Computed values

Al2V2O7 [C2/c] was studied in r2SCAN+U, where its ΔE$_{f}$ equals -2.81 eV atom⁻¹.

Within r2SCAN+DMFT at 600 K, GeMgMn [P4/nmm, #129] (double counting: following, bands: r2scan, kelvin: 600) is found to have a smaller of the magnetic-ion shares of the valence and conduction band edge states in DMFT, taken as 0 when no gap exists or a wide band sets it of 0.00 %.

Within HSE06 hybrid DFT, Ba2P2TeO9 [P-1] is found to have a calculated min. direct gap of 5.17 eV.

Within r2SCAN meta-GGA, MnNi$_{2}$ [Cmmm, #65] is found to have a ΔE$_{f}$ of -0.19 eV atom⁻¹.

Within HSE06 hybrid DFT, Ag$_{2}$CaS$_{2}$ [P$\bar{3}$m1, #164] is found to have a calculated min. direct gap of 1.86 eV and a calculated band-gap energy (incl. SOC) of 1.85 eV.

Cu$_{9}$La$_{2}$Mn$_{3}$Sb$_{7}$ [P$\bar{6}$, #174] was studied in r2SCAN meta-GGA, where its ΔE$_{f}$ equals -0.31 eV atom⁻¹.

Ag6ZnAl [P-6m2] was studied in r2SCAN meta-GGA, where its ΔE$_{f}$ equals -0.02 eV atom⁻¹.

a (01$\bar{1}$1)-oriented CoF$_{9}$V$_{2}$ surface [P$\bar{3}$m1, #164] was studied in r2SCAN meta-GGA, where its vacuum work function equals 6.05 eV.

CaF$_{8}$Sb$_{2}$ [C2/m, #12] was studied in r2SCAN+rVV10, where its K$_{0}$ equals 33 GPa.

Within r2SCAN+U, B$_{2}$GeNi$_{5}$O$_{10}$ [Pmc2$_{1}$, #26] is found to have a ρ of 5.44 g/cm3 and an energy relative to the most stable decomposition products of 48 meV/atom.

sodium ditungstate (Na$_{2}$W$_{2}$O$_{7}$) [Cmc2$_{1}$, #36] was studied in HSE06 hybrid DFT, where its calculated min. direct gap equals 3.79 eV.

Within r2SCAN meta-GGA, Zr3Cu4Ge4 [Immm] is found to have a ρ of 7.86 g/cm3, an energy relative to the most stable decomposition products of 16 meV/atom, a cohesive energy of 4.90 eV atom⁻¹ and a DOS at the Fermi level of 0.44 per eV per atom.